DFT results

Calculations on freestanding monolayer 2H-MoS<sub>2</sub> with NH<sub>3</sub> at the S site with r²SCAN+rVV10 (remark: the same atoms are lower as another defect; not checked against measurements) yield a formation energy when neutral (from N2 gas, H2 gas and α-S) of 1.71 eV.